Relaxed structures from a DFT study of SiH3N(CH3)2 adsorbed on Si-terminated CoSi2(111) precovered with 3.4 (EtCp) per nm²

They can include metastable forms and reference structures, such as a clean host or a free molecule. Learned potentials proposed many of the starting structures, and made any amorphous part.

A slab (C37Co48H54NSi97), relaxed in rev-vdW-DF2 with the first 72 atoms held:
237
Lattice="13.1029 0 0 -6.5515 11.3475 0 0 0 32.5" pbc="T T F"
Si 4.368 0 6
Si 10.919 0 6
Si 1.092 1.891 6
Si 7.643 1.891 6
Si -2.184 3.783 6
Si 4.368 3.783 6
Si 1.092 5.674 6
Si 7.643 5.674 6
Si -2.184 7.565 6
Si 4.368 7.565 6
Si -5.46 9.456 6
Si 1.092 9.456 6
Co 2.184 0 6.772
Co 8.735 0 6.772
Co -1.092 1.891 6.772
Co 5.46 1.891 6.772
Co 2.184 3.783 6.772
Co 8.735 3.783 6.772
Co -1.092 5.674 6.772
Co 5.459 5.674 6.772
Co -4.368 7.565 6.772
Co 2.184 7.565 6.772
Co -1.092 9.456 6.772
Co 5.459 9.456 6.772
Si 0 0 7.544
Si 6.551 0 7.544
Si 3.276 1.891 7.544
Si 9.827 1.891 7.544
Si 0 3.783 7.544
Si 6.551 3.783 7.544
Si -3.276 5.674 7.544
Si 3.276 5.674 7.544
Si 0 7.565 7.544
Si 6.551 7.565 7.544
Si -3.276 9.456 7.544
Si 3.276 9.456 7.544
Si 2.184 0 9.088
Si 8.735 0 9.088
Si -1.092 1.891 9.088
Si 5.46 1.891 9.088
Si 2.184 3.783 9.088
Si 8.735 3.783 9.088
Si -1.092 5.674 9.088
Si 5.459 5.674 9.088
Si -4.368 7.565 9.088
Si 2.184 7.565 9.088
Si -1.092 9.456 9.088
Si 5.459 9.456 9.088
Co 0 0 9.861
Co 6.551 0 9.861
Co 3.276 1.891 9.861
Co 9.827 1.891 9.861
Co 0 3.783 9.861
Co 6.551 3.783 9.861
Co -3.276 5.674 9.861
Co 3.276 5.674 9.861
Co 0 7.565 9.861
Co 6.551 7.565 9.861
Co -3.276 9.456 9.861
Co 3.276 9.456 9.861
Si 4.368 0 10.633
Si 10.919 0 10.633
Si 1.092 1.891 10.633
Si 7.643 1.891 10.633
Si -2.184 3.783 10.633
Si 4.368 3.783 10.633
Si 1.092 5.674 10.633
Si 7.643 5.674 10.633
Si -2.184 7.565 10.633
Si 4.368 7.565 10.633
Si -5.46 9.456 10.633
Si 1.092 9.456 10.633
Si 6.538 0.004 12.18
Si 13.075 0.003 12.186
Si 3.282 1.917 12.177
Si 9.825 1.881 12.166
Si 0.006 3.791 12.17
Si 6.555 3.763 12.184
Si 3.279 5.671 12.177
Si 9.808 5.676 12.181
Si 0.021 7.582 12.171
Si 6.546 7.57 12.171
Si 3.293 9.43 12.186
Si -3.286 9.477 12.162
Co 4.355 0.017 12.949
Co 1.096 1.893 12.932
Co 10.912 3.774 12.921
Co -2.179 7.581 12.919
Co 7.63 9.465 12.94
Co 7.655 1.86 12.962
Co 4.387 3.806 12.976
Co 1.104 5.682 12.953
Co 7.608 5.671 12.972
Co 4.386 7.537 12.97
Co 1.119 9.49 12.952
Co 4.331 11.337 12.975
Si -4.364 7.577 13.627
Si -1.091 9.47 13.646
Si 2.174 0.011 13.705
Si -1.089 1.894 13.661
Si 5.458 1.9 13.694
Si 2.18 3.79 13.694
Si 8.738 3.774 13.657
Si -1.088 5.678 13.654
Si 2.185 7.562 13.698
Si 5.457 9.448 13.702
Si 8.736 0.005 13.811
Si 5.446 5.676 13.818
Si -2.155 3.775 15.22
Si -2.133 7.585 15.224
Si -5.441 9.482 15.247
Si 4.286 0.013 15.268
Si 10.863 0.024 15.293
Si 1.126 1.877 15.264
Si 7.686 1.857 15.272
Si 4.353 3.839 15.316
Si 1.049 5.672 15.316
Si 7.568 5.703 15.279
Si 4.362 7.518 15.292
Si 1.126 9.499 15.263
Co -1.066 1.903 15.933
Co 8.723 3.792 15.927
Co -1.135 5.672 15.941
Co -4.332 7.572 15.879
Co -1.052 9.455 15.911
Co 5.462 1.918 15.964
Co 2.172 3.755 15.964
Co 2.155 7.593 15.969
Co 5.444 9.448 15.986
Co -4.417 11.34 16.081
Co 8.726 0.038 16.328
Co 5.433 5.717 16.287
Si 9.806 5.674 16.493
Si 6.415 0.004 16.564
Si 13.04 0.002 16.577
Si 6.573 3.755 16.618
Si 3.284 9.405 16.626
Si 6.657 7.666 16.735
Si -3.209 9.412 16.704
Si 3.311 1.935 16.79
Si 9.908 2.024 16.767
Si 0.025 3.78 16.83
Si 3.097 5.67 16.841
Si -0.008 7.584 16.84
C -1.701 5.674 17.92
C 5.568 6.406 18.215
C -4.435 11.251 18.151
C 8.586 0.791 18.279
C 5.97 4.989 18.364
H -2.717 5.612 18.416
H 7.569 1.151 18.451
C -0.921 4.477 18.495
H 1.541 5.574 18.541
H 4.589 6.772 18.52
C -1.034 6.926 18.492
C -3.577 10.029 18.527
C 2.437 10.763 18.498
C 2.912 1.14 18.579
H -1.727 7.773 18.632
C 9.727 1.668 18.716
H -1.57 3.613 18.706
H 5.201 4.286 18.699
C 6.713 7.248 18.696
H 1.69 9.988 18.698
H -5.416 11.209 18.655
C 2.609 5.752 18.765
H 2.314 1.885 19.133
H 5.598 2.088 19.15
C 7.25 5.027 19.088
H -4.126 9.241 19.067
H -0.448 1.586 19.191
H 9.488 2.6 19.246
H 2.475 7.986 19.153
H 6.482 8.178 19.23
C 3.726 10.809 19.192
C 4.096 0.612 19.314
C 10.705 0.754 19.333
C 7.665 6.313 19.303
C -2.422 10.602 19.259
H 7.769 4.13 19.429
H 3.103 3.653 19.471
C 2.775 7.012 19.534
H -3.501 7.204 19.526
H 4.272 9.922 19.513
C 3.11 4.716 19.698
C -0.325 5.064 19.724
H -1.629 9.985 19.688
C -0.437 6.42 19.76
C 11.966 1.226 19.984
C 5.095 1.52 19.96
C 8.817 6.745 20.155
H 6.685 0.053 20.302
H 6.383 10.634 20.259
H 9.85 4.827 20.413
H 0.127 4.457 20.511
H 11.738 2.119 20.595
H 4.556 2.284 20.551
H 0.598 8.081 20.635
C 12.667 0.18 20.846
C 6.134 0.836 20.846
C 3.319 6.746 20.76
H 8.47 7.566 20.808
C 3.531 5.307 20.852
C -0.17 7.336 20.914
C 9.416 5.637 21.02
H -1.096 7.922 21.082
H 6.872 1.565 21.215
H 0.493 0.586 21.274
H 5.713 8.161 21.285
H 3.271 8.728 21.554
H -3.822 10.199 21.622
H 5.659 0.366 21.719
H 3.961 4.796 21.716
H 8.647 5.196 21.674
H -2.883 6.037 21.653
H 5.47 11.197 21.675
C 3.645 7.73 21.842
H 1.127 6.023 22.071
C 0.223 6.632 22.21
C 5.144 7.809 22.159
H -5.237 9.36 22.314
H 5.546 6.822 22.433
H -0.584 5.968 22.556
C -4.274 9.832 22.561
H -1.58 9.767 22.595
H 3.106 7.448 22.764
H 0.425 7.362 23.007
H 5.338 8.497 22.995
N -3.388 8.874 23.21
H -4.484 10.717 23.199
C -2.083 9.439 23.521
H 7.892 7.042 23.567
H -1.444 8.685 24.003
H -2.149 10.319 24.195
Si -4.056 7.675 24.265
H -2.984 6.677 24.55
H -4.555 8.204 25.582

A slab (C37Co48H54NSi97), relaxed in rev-vdW-DF2 with the first 72 atoms held:
237
Lattice="13.1029 0 0 -6.5515 11.3475 0 0 0 32.5" pbc="T T F"
Si 4.368 0 6
Si 10.919 0 6
Si 1.092 1.891 6
Si 7.643 1.891 6
Si -2.184 3.783 6
Si 4.368 3.783 6
Si 1.092 5.674 6
Si 7.643 5.674 6
Si -2.184 7.565 6
Si 4.368 7.565 6
Si -5.46 9.456 6
Si 1.092 9.456 6
Co 2.184 0 6.772
Co 8.735 0 6.772
Co -1.092 1.891 6.772
Co 5.46 1.891 6.772
Co 2.184 3.783 6.772
Co 8.735 3.783 6.772
Co -1.092 5.674 6.772
Co 5.459 5.674 6.772
Co -4.368 7.565 6.772
Co 2.184 7.565 6.772
Co -1.092 9.456 6.772
Co 5.459 9.456 6.772
Si 0 0 7.544
Si 6.551 0 7.544
Si 3.276 1.891 7.544
Si 9.827 1.891 7.544
Si 0 3.783 7.544
Si 6.551 3.783 7.544
Si -3.276 5.674 7.544
Si 3.276 5.674 7.544
Si 0 7.565 7.544
Si 6.551 7.565 7.544
Si -3.276 9.456 7.544
Si 3.276 9.456 7.544
Si 2.184 0 9.088
Si 8.735 0 9.088
Si -1.092 1.891 9.088
Si 5.46 1.891 9.088
Si 2.184 3.783 9.088
Si 8.735 3.783 9.088
Si -1.092 5.674 9.088
Si 5.459 5.674 9.088
Si -4.368 7.565 9.088
Si 2.184 7.565 9.088
Si -1.092 9.456 9.088
Si 5.459 9.456 9.088
Co 0 0 9.861
Co 6.551 0 9.861
Co 3.276 1.891 9.861
Co 9.827 1.891 9.861
Co 0 3.783 9.861
Co 6.551 3.783 9.861
Co -3.276 5.674 9.861
Co 3.276 5.674 9.861
Co 0 7.565 9.861
Co 6.551 7.565 9.861
Co -3.276 9.456 9.861
Co 3.276 9.456 9.861
Si 4.368 0 10.633
Si 10.919 0 10.633
Si 1.092 1.891 10.633
Si 7.643 1.891 10.633
Si -2.184 3.783 10.633
Si 4.368 3.783 10.633
Si 1.092 5.674 10.633
Si 7.643 5.674 10.633
Si -2.184 7.565 10.633
Si 4.368 7.565 10.633
Si -5.46 9.456 10.633
Si 1.092 9.456 10.633
Si 6.539 0.004 12.18
Si 13.077 0.003 12.186
Si 3.283 1.917 12.177
Si 9.826 1.88 12.166
Si 0.007 3.79 12.17
Si 6.556 3.762 12.184
Si 3.28 5.67 12.177
Si 9.809 5.676 12.181
Si 0.022 7.582 12.171
Si 6.547 7.569 12.171
Si 3.294 9.429 12.186
Si -3.285 9.476 12.162
Co 4.356 0.017 12.949
Co 1.097 1.893 12.932
Co 10.913 3.774 12.921
Co -2.178 7.581 12.919
Co 7.631 9.464 12.941
Co 7.656 1.859 12.962
Co 4.388 3.806 12.977
Co 1.105 5.682 12.953
Co 7.61 5.671 12.972
Co 4.387 7.536 12.97
Co 1.12 9.489 12.952
Co 4.332 11.337 12.975
Si -4.363 7.577 13.627
Si -1.09 9.469 13.646
Si 2.176 0.01 13.706
Si -1.088 1.894 13.66
Si 5.459 1.9 13.694
Si 2.182 3.79 13.695
Si 8.739 3.774 13.657
Si -1.087 5.678 13.655
Si 2.186 7.561 13.698
Si 5.458 9.447 13.702
Si 8.738 0.004 13.811
Si 5.447 5.676 13.817
Si -2.153 3.774 15.22
Si -2.131 7.584 15.224
Si -5.439 9.482 15.247
Si 4.288 0.012 15.268
Si 10.865 0.023 15.293
Si 1.128 1.876 15.264
Si 7.688 1.856 15.273
Si 4.355 3.838 15.316
Si 1.052 5.671 15.316
Si 7.571 5.702 15.279
Si 4.364 7.517 15.292
Si 1.128 9.498 15.263
Co -1.064 1.902 15.933
Co 8.725 3.791 15.927
Co -1.132 5.671 15.941
Co -4.33 7.571 15.879
Co -1.049 9.454 15.911
Co 5.464 1.917 15.964
Co 2.174 3.754 15.964
Co 2.158 7.592 15.969
Co 5.446 9.447 15.986
Co -4.415 11.338 16.082
Co 8.729 0.037 16.328
Co 5.436 5.717 16.287
Si 9.808 5.673 16.493
Si 6.418 0.003 16.563
Si 13.042 0.001 16.576
Si 6.576 3.754 16.618
Si 3.287 9.405 16.626
Si 6.66 7.665 16.735
Si -3.206 9.411 16.704
Si 3.314 1.934 16.79
Si 9.91 2.023 16.767
Si 0.027 3.778 16.829
Si 3.1 5.669 16.842
Si -0.006 7.582 16.84
C -1.699 5.672 17.921
C 5.574 6.404 18.214
C -4.427 11.248 18.152
C 8.592 0.789 18.279
C 5.976 4.987 18.364
H -2.715 5.61 18.417
H 7.575 1.148 18.452
C -0.918 4.474 18.495
H 1.546 5.576 18.545
H 4.595 6.769 18.52
C -1.031 6.924 18.492
C -3.568 10.027 18.528
C 2.442 10.76 18.495
C 2.919 1.139 18.58
H -1.723 7.771 18.634
C 9.733 1.665 18.716
H -1.567 3.611 18.706
H 5.207 4.285 18.7
C 6.717 7.246 18.696
H 1.694 9.985 18.697
H -5.408 11.205 18.655
C 2.615 5.752 18.767
H 2.321 1.882 19.135
H 5.607 2.088 19.144
C 7.256 5.026 19.087
H -4.114 9.24 19.07
H -0.442 1.581 19.191
H 9.494 2.596 19.248
H 2.489 7.986 19.157
H 6.486 8.177 19.23
C 3.731 10.806 19.189
C 4.105 0.612 19.312
C 10.71 0.75 19.332
C 7.67 6.312 19.303
C -2.412 10.602 19.257
H 7.775 4.129 19.428
H 3.105 3.651 19.47
C 2.786 7.01 19.536
H -3.497 7.203 19.528
H 4.278 9.918 19.509
C 3.115 4.713 19.698
C -0.321 5.061 19.723
H -1.617 9.986 19.684
C -0.432 6.417 19.759
C 11.972 1.22 19.983
C 5.104 1.521 19.956
C 8.821 6.744 20.156
H 6.693 0.055 20.302
H 6.388 10.627 20.255
H 9.853 4.827 20.415
H 4.565 2.286 20.545
H 0.132 4.454 20.509
H 11.744 2.113 20.596
H 0.607 8.077 20.632
C 12.672 0.172 20.844
C 6.144 0.84 20.843
C 3.332 6.742 20.761
H 8.474 7.566 20.809
C 3.539 5.302 20.852
C -0.161 7.333 20.913
C 9.419 5.637 21.022
H -1.086 7.92 21.083
H 6.883 1.57 21.208
H 0.499 0.577 21.271
H 5.743 8.118 21.302
H 3.306 8.727 21.548
H -3.788 10.209 21.622
H 5.669 0.375 21.719
H 3.97 4.789 21.715
H 8.65 5.196 21.675
H -2.879 6.036 21.655
H 5.475 11.189 21.672
C 3.663 7.725 21.843
H 1.137 6.018 22.065
C 0.235 6.629 22.207
C 5.16 7.783 22.173
H -5.206 9.375 22.315
H 5.544 6.792 22.462
H -0.572 5.966 22.556
C -4.242 9.845 22.561
H -1.545 9.766 22.595
H 3.111 7.455 22.761
H 0.44 7.359 23.003
H 5.357 8.476 23.006
N -3.359 8.885 23.212
H -4.449 10.732 23.198
C -2.051 9.445 23.521
H 7.915 7.059 23.566
H -1.416 8.691 24.008
H -2.114 10.328 24.191
Si -4.031 7.686 24.265
H -2.962 6.685 24.549
H -4.527 8.215 25.583

A slab (C37Co48H54NSi97), relaxed in rev-vdW-DF2 with the first 72 atoms held:
237
Lattice="13.1029 0 0 -6.5515 11.3475 0 0 0 32.5" pbc="T T F"
Si 4.368 0 6
Si 10.919 0 6
Si 1.092 1.891 6
Si 7.643 1.891 6
Si -2.184 3.783 6
Si 4.368 3.783 6
Si 1.092 5.674 6
Si 7.643 5.674 6
Si -2.184 7.565 6
Si 4.368 7.565 6
Si -5.46 9.456 6
Si 1.092 9.456 6
Co 2.184 0 6.772
Co 8.735 0 6.772
Co -1.092 1.891 6.772
Co 5.46 1.891 6.772
Co 2.184 3.783 6.772
Co 8.735 3.783 6.772
Co -1.092 5.674 6.772
Co 5.459 5.674 6.772
Co -4.368 7.565 6.772
Co 2.184 7.565 6.772
Co -1.092 9.456 6.772
Co 5.459 9.456 6.772
Si 0 0 7.544
Si 6.551 0 7.544
Si 3.276 1.891 7.544
Si 9.827 1.891 7.544
Si 0 3.783 7.544
Si 6.551 3.783 7.544
Si -3.276 5.674 7.544
Si 3.276 5.674 7.544
Si 0 7.565 7.544
Si 6.551 7.565 7.544
Si -3.276 9.456 7.544
Si 3.276 9.456 7.544
Si 2.184 0 9.088
Si 8.735 0 9.088
Si -1.092 1.891 9.088
Si 5.46 1.891 9.088
Si 2.184 3.783 9.088
Si 8.735 3.783 9.088
Si -1.092 5.674 9.088
Si 5.459 5.674 9.088
Si -4.368 7.565 9.088
Si 2.184 7.565 9.088
Si -1.092 9.456 9.088
Si 5.459 9.456 9.088
Co 0 0 9.861
Co 6.551 0 9.861
Co 3.276 1.891 9.861
Co 9.827 1.891 9.861
Co 0 3.783 9.861
Co 6.551 3.783 9.861
Co -3.276 5.674 9.861
Co 3.276 5.674 9.861
Co 0 7.565 9.861
Co 6.551 7.565 9.861
Co -3.276 9.456 9.861
Co 3.276 9.456 9.861
Si 4.368 0 10.633
Si 10.919 0 10.633
Si 1.092 1.891 10.633
Si 7.643 1.891 10.633
Si -2.184 3.783 10.633
Si 4.368 3.783 10.633
Si 1.092 5.674 10.633
Si 7.643 5.674 10.633
Si -2.184 7.565 10.633
Si 4.368 7.565 10.633
Si -5.46 9.456 10.633
Si 1.092 9.456 10.633
Si 6.54 0.004 12.18
Si 13.076 0.003 12.186
Si 3.282 1.918 12.177
Si 9.826 1.881 12.167
Si 0.007 3.791 12.17
Si 6.555 3.763 12.184
Si 3.279 5.671 12.178
Si 9.809 5.675 12.181
Si 0.021 7.581 12.171
Si 6.546 7.569 12.171
Si 3.294 9.43 12.186
Si -3.285 9.476 12.161
Co 4.356 0.018 12.948
Co 1.096 1.893 12.931
Co 10.913 3.775 12.922
Co -2.178 7.58 12.919
Co 7.631 9.464 12.94
Co 7.655 1.86 12.961
Co 4.387 3.807 12.978
Co 1.104 5.681 12.955
Co 7.609 5.67 12.97
Co 4.386 7.537 12.971
Co 1.12 9.488 12.952
Co 4.331 11.338 12.975
Si -4.364 7.576 13.624
Si -1.091 9.469 13.643
Si 2.175 0.012 13.703
Si -1.088 1.895 13.662
Si 5.459 1.901 13.694
Si 2.181 3.79 13.698
Si 8.738 3.774 13.659
Si -1.087 5.678 13.659
Si 2.185 7.562 13.701
Si 5.457 9.449 13.699
Si 8.736 0.004 13.81
Si 5.447 5.676 13.818
Si -2.154 3.774 15.221
Si -2.132 7.582 15.223
Si -5.439 9.485 15.246
Si 4.287 0.016 15.266
Si 10.863 0.028 15.293
Si 1.126 1.881 15.263
Si 7.687 1.858 15.271
Si 4.355 3.841 15.319
Si 1.049 5.671 15.319
Si 7.571 5.699 15.277
Si 4.364 7.518 15.294
Si 1.127 9.496 15.262
Co -1.064 1.905 15.936
Co 8.725 3.789 15.93
Co -1.135 5.669 15.947
Co -4.332 7.569 15.874
Co -1.052 9.455 15.906
Co 5.464 1.92 15.964
Co 2.172 3.756 15.968
Co 2.158 7.59 15.973
Co 5.444 9.451 15.982
Co 2.136 -0.001 16.077
Co 8.726 0.037 16.323
Co 5.438 5.718 16.287
Si 9.805 5.671 16.497
Si 6.415 0.005 16.559
Si 13.043 0.004 16.575
Si 6.578 3.755 16.625
Si 3.284 9.406 16.624
Si 6.658 7.67 16.728
Si -3.213 9.411 16.69
Si 3.314 1.937 16.794
Si 9.91 2.021 16.771
Si 0.027 3.782 16.84
Si 3.1 5.669 16.849
Si -0.008 7.585 16.836
C -1.708 5.674 17.93
C -4.426 11.262 18.148
C 5.575 6.408 18.21
C 8.591 0.789 18.274
H 7.576 1.159 18.443
C 5.994 4.997 18.371
H -2.72 5.614 18.433
C -0.92 4.482 18.508
H 4.592 6.763 18.517
C -1.037 6.931 18.487
C -3.575 10.032 18.51
C 2.426 10.754 18.485
C 2.93 1.144 18.584
H 1.554 5.58 18.563
H -1.73 7.778 18.623
C 9.739 1.651 18.72
H -1.562 3.615 18.727
H 5.234 4.289 18.715
C 6.705 7.269 18.689
H 1.671 9.985 18.681
H -5.405 11.222 18.654
C 2.626 5.743 18.779
C 7.273 5.059 19.098
H -4.126 9.249 19.054
H -0.44 1.543 19.205
H 2.338 1.883 19.152
H 5.627 2.082 19.191
H 2.527 7.976 19.189
H 6.458 8.199 19.217
C -2.408 10.593 19.23
C 3.714 10.784 19.182
C 4.117 0.601 19.303
C 10.707 0.723 19.331
H 9.508 2.581 19.257
C 7.666 6.352 19.309
H 7.802 4.171 19.446
H 3.108 3.632 19.457
H -3.501 7.242 19.541
H 4.249 9.889 19.502
C 2.814 6.993 19.559
H -1.609 9.97 19.64
C 3.125 4.692 19.696
C -0.32 5.08 19.73
C -0.432 6.437 19.755
C 11.973 1.167 19.99
C 5.119 1.484 19.977
C 8.799 6.815 20.17
H 6.361 10.553 20.209
H 6.718 0.016 20.254
H 0.14 4.48 20.518
H 9.811 4.905 20.531
H 11.755 2.046 20.626
H 4.581 2.228 20.596
H 0.651 8.085 20.596
C 12.664 0.088 20.821
C 6.152 0.758 20.837
C 3.366 6.708 20.778
H 8.434 7.666 20.776
C 3.56 5.266 20.854
C -0.14 7.37 20.89
H -1.045 7.992 21.041
C 9.373 5.743 21.095
H 0.499 0.461 21.252
H 6.878 1.469 21.26
H 5.794 8.082 21.303
H 3.363 8.683 21.593
H 5.468 11.095 21.646
H 5.671 0.227 21.672
H 3.992 4.741 21.708
H -2.929 6.159 21.723
H -2.907 9.478 21.713
H 2.945 0.484 21.825
H 8.59 5.337 21.753
C 3.721 7.676 21.866
H 1.137 6.079 22.091
C 0.23 6.689 22.204
C 5.225 7.727 22.174
H 5.612 6.73 22.437
H -0.581 6.027 22.546
H 3.183 7.395 22.79
C -3.077 9.391 22.801
C 2.777 0.366 22.91
H 0.415 7.434 22.992
H -3.389 8.359 23.019
H 5.432 8.404 23.016
H 1.953 1.034 23.203
N -4.108 10.33 23.218
H -2.103 9.568 23.306
H 3.695 0.709 23.432
H 7.64 8.532 24.52
H 6.797 10.846 24.526
Si -5.096 9.975 24.591
H -4.439 10.218 25.923

A slab (C37Co48H54NSi97), relaxed in rev-vdW-DF2 with the first 72 atoms held:
237
Lattice="13.1029 0 0 -6.5515 11.3475 0 0 0 32.5" pbc="T T F"
Si 4.368 0 6
Si 10.919 0 6
Si 1.092 1.891 6
Si 7.643 1.891 6
Si -2.184 3.783 6
Si 4.368 3.783 6
Si 1.092 5.674 6
Si 7.643 5.674 6
Si -2.184 7.565 6
Si 4.368 7.565 6
Si -5.46 9.456 6
Si 1.092 9.456 6
Co 2.184 0 6.772
Co 8.735 0 6.772
Co -1.092 1.891 6.772
Co 5.46 1.891 6.772
Co 2.184 3.783 6.772
Co 8.735 3.783 6.772
Co -1.092 5.674 6.772
Co 5.459 5.674 6.772
Co -4.368 7.565 6.772
Co 2.184 7.565 6.772
Co -1.092 9.456 6.772
Co 5.459 9.456 6.772
Si 0 0 7.544
Si 6.551 0 7.544
Si 3.276 1.891 7.544
Si 9.827 1.891 7.544
Si 0 3.783 7.544
Si 6.551 3.783 7.544
Si -3.276 5.674 7.544
Si 3.276 5.674 7.544
Si 0 7.565 7.544
Si 6.551 7.565 7.544
Si -3.276 9.456 7.544
Si 3.276 9.456 7.544
Si 2.184 0 9.088
Si 8.735 0 9.088
Si -1.092 1.891 9.088
Si 5.46 1.891 9.088
Si 2.184 3.783 9.088
Si 8.735 3.783 9.088
Si -1.092 5.674 9.088
Si 5.459 5.674 9.088
Si -4.368 7.565 9.088
Si 2.184 7.565 9.088
Si -1.092 9.456 9.088
Si 5.459 9.456 9.088
Co 0 0 9.861
Co 6.551 0 9.861
Co 3.276 1.891 9.861
Co 9.827 1.891 9.861
Co 0 3.783 9.861
Co 6.551 3.783 9.861
Co -3.276 5.674 9.861
Co 3.276 5.674 9.861
Co 0 7.565 9.861
Co 6.551 7.565 9.861
Co -3.276 9.456 9.861
Co 3.276 9.456 9.861
Si 4.368 0 10.633
Si 10.919 0 10.633
Si 1.092 1.891 10.633
Si 7.643 1.891 10.633
Si -2.184 3.783 10.633
Si 4.368 3.783 10.633
Si 1.092 5.674 10.633
Si 7.643 5.674 10.633
Si -2.184 7.565 10.633
Si 4.368 7.565 10.633
Si -5.46 9.456 10.633
Si 1.092 9.456 10.633
Si 6.542 0.004 12.18
Si 13.073 0.004 12.186
Si 3.284 1.918 12.177
Si 9.825 1.882 12.167
Si 0.006 3.793 12.169
Si 6.556 3.761 12.185
Si 3.279 5.671 12.178
Si 9.809 5.676 12.181
Si 0.021 7.583 12.172
Si 6.545 7.568 12.17
Si 3.293 9.43 12.186
Si -3.284 9.477 12.162
Co 4.36 0.018 12.945
Co 1.095 1.895 12.928
Co 10.913 3.776 12.922
Co -2.178 7.581 12.92
Co 7.629 9.464 12.935
Co 7.655 1.859 12.963
Co 4.387 3.806 12.979
Co 1.104 5.683 12.955
Co 7.609 5.67 12.97
Co 4.385 7.536 12.972
Co 1.12 9.49 12.954
Co 4.329 11.339 12.979
Si -4.365 7.577 13.621
Si 2.176 0.012 13.692
Si -1.088 1.896 13.66
Si 5.459 1.901 13.7
Si 2.18 3.791 13.694
Si 8.738 3.774 13.659
Si -1.087 5.679 13.66
Si 2.185 7.563 13.702
Si 5.457 9.448 13.698
Si -1.091 9.47 13.651
Si 8.735 0.004 13.816
Si 5.447 5.676 13.818
Si -2.153 3.775 15.222
Si -2.133 7.585 15.226
Si -5.44 9.482 15.239
Si 4.29 0.017 15.262
Si 10.857 0.029 15.298
Si 1.126 1.888 15.257
Si 7.683 1.855 15.275
Si 4.357 3.84 15.321
Si 1.048 5.675 15.319
Si 7.571 5.696 15.277
Si 4.364 7.519 15.295
Si 1.12 9.499 15.267
Co -1.062 1.903 15.933
Co 8.726 3.787 15.93
Co -1.136 5.672 15.949
Co -4.334 7.566 15.871
Co -1.057 9.457 15.919
Co 5.463 1.92 15.973
Co 2.173 3.761 15.964
Co 2.156 7.593 15.974
Co 5.443 9.455 15.981
Co 2.136 0.002 16.052
Co 8.719 0.036 16.339
Co 5.44 5.718 16.289
Si 9.804 5.67 16.497
Si 6.408 0.005 16.579
Si 13.051 0.003 16.567
Si 6.58 3.753 16.631
Si 3.284 9.406 16.625
Si 6.657 7.674 16.725
Si -3.221 9.414 16.69
Si 3.31 1.936 16.787
Si 9.911 2.017 16.766
Si 0.026 3.782 16.835
Si 3.102 5.672 16.847
Si -0.008 7.586 16.841
C -1.706 5.673 17.932
C -4.499 11.276 18.116
C 5.575 6.406 18.211
C 8.592 0.805 18.294
C 6.008 4.999 18.375
H -2.719 5.614 18.434
H 7.58 1.185 18.46
C -0.92 4.478 18.507
H 4.592 6.753 18.521
C -1.032 6.927 18.494
C -3.669 10.038 18.497
C 2.419 10.773 18.515
C 2.86 1.15 18.566
H 1.554 5.579 18.561
H -1.722 7.776 18.632
H -5.481 11.247 18.62
C 9.754 1.662 18.718
H -1.563 3.611 18.723
H 5.254 4.287 18.724
C 6.699 7.279 18.685
H 1.664 10.002 18.705
C 2.625 5.745 18.776
H -4.247 9.251 19.002
H 2.261 1.903 19.106
C 7.288 5.075 19.098
H -0.431 1.56 19.181
H 9.539 2.606 19.236
H 2.523 7.977 19.188
H 6.442 8.206 19.212
C 3.713 10.796 19.197
C 4.011 0.594 19.333
C 10.72 0.732 19.331
H 5.527 2.072 19.257
C 7.67 6.373 19.305
C -2.533 10.585 19.274
H 7.829 4.193 19.444
H 3.115 3.635 19.451
H -3.499 7.27 19.519
H 4.245 9.899 19.517
C 2.813 6.995 19.556
C 3.13 4.694 19.691
C -0.32 5.071 19.732
H -1.765 9.952 19.725
C -0.428 6.428 19.76
C 11.998 1.17 19.973
C 5.004 1.469 20.029
H 6.392 10.553 20.149
C 8.805 6.848 20.156
H 6.62 0.021 20.3
H 0.138 4.467 20.518
H 9.832 4.949 20.527
H 11.789 2.035 20.63
H 4.46 2.205 20.649
H 0.65 8.075 20.607
C 12.702 0.079 20.777
C 3.57 5.269 20.846
C 3.373 6.711 20.772
H 8.443 7.704 20.757
C 6.022 0.73 20.894
C -0.135 7.354 20.901
C 9.384 5.785 21.088
H -1.042 7.971 21.063
H 0.543 0.451 21.205
H 5.809 8.054 21.311
H 6.718 1.439 21.366
H 9.103 2.195 21.458
H 3.381 8.689 21.564
H 5.511 11.079 21.601
H 5.525 0.16 21.693
H 4.007 4.744 21.699
H 8.598 5.373 21.741
H -2.928 6.21 21.721
C 3.726 7.683 21.856
H 2.381 11.132 21.946
H 1.157 6.058 22.081
C 0.248 6.663 22.206
C 5.226 7.724 22.183
C 9.437 2.379 22.495
H 10.151 3.216 22.476
H -0.557 5.994 22.548
H 5.598 6.729 22.47
H 3.172 7.419 22.776
C 9.213 0.01 22.991
N 10.067 1.187 23.036
H 0.434 7.401 23
H 5.432 8.417 23.013
H 8.549 2.7 23.08
H 3.193 10.484 23.395
H 8.277 0.141 23.572
H -0.801 2.356 23.68
Si 11.338 1.337 24.194
H 5.434 11.346 24.328
H 10.907 1.777 25.566
